Simulation summary

With RPBE//PBE0-D3(BJ), we obtain for the gas-phase reaction CH3CHNC(CH3)NC(CH2)CH3 → CH3CHNCNC(CH2)CH3 + CH3 (remark: not checked against measurements) a ΔH_298K of reaction of 271.2 kJ/mol.
Calculations on the gas-phase silylation NbF5 + Si2Cl6 → Nb(SiCl3)F4 + SiCl3F with r2SCAN-D4//ωB97X-D3(BJ) (remark: not checked against measurements) yield a 298 K reaction enthalpy of 23.6 kJ/mol.
With CCSD(T)//ωB97X-D3(BJ), we obtain for the gas-phase ligand-exchange reaction SiH2Cl2 + Zn(C2H5)2 → SiH2ClCH2CH3 + Zn(C2H5)Cl (remark: not checked against measurements) a 298 K reaction enthalpy of -78.8 kJ/mol.
Calculations on the gas-phase reaction Hf(OtBu)4 + NH3 → Hf(NH2)(OtBu)3 + tBuOH with PBE0-D3(BJ) (remark: not checked against measurements) yield a ΔH_298K for the reaction of 76.4 kJ/mol and an entropy of reaction at 298 K and 1 bar of 17 J/(mol K).
Calculations on the gas-phase ligand-exchange reaction Al(CH3)2Cl + Si2H6 → AlH(CH3)Cl + CH3SiH2SiH3 with CCSD(T)//ωB97X-D3(BJ) (remark: not checked against measurements) yield a 298 K reaction enthalpy of 9.5 kJ/mol.
Calculations on the gas-phase reaction ZnBr2 + HF → ZnFBr + HBr with ωB97M(2)//PBE0-D3(BJ) (remark: not checked against measurements) yield a ΔH_298K for the reaction of 76.4 kJ/mol.
Calculations on the gas-phase reaction HN(CH3)2 + Si(OCH3)(OSiH3)3 → Si(OH)(OSiH3)3 + N(CH3)3 (second reactant: a molecular model of a methoxy group; surface modeled: silica) with PBE0-D3(BJ)//ωB97X-D3(BJ) (remark: not checked against measurements) yield a 298 K reaction enthalpy of -38.9 kJ/mol.
With CCSD(T)//PBE0-D3(BJ), we obtain for the gas-phase reaction WEt6 + H2O → WEt5(OH) + C2H6 (remark: not checked against measurements) a ΔH_298K for the reaction of -142.9 kJ/mol.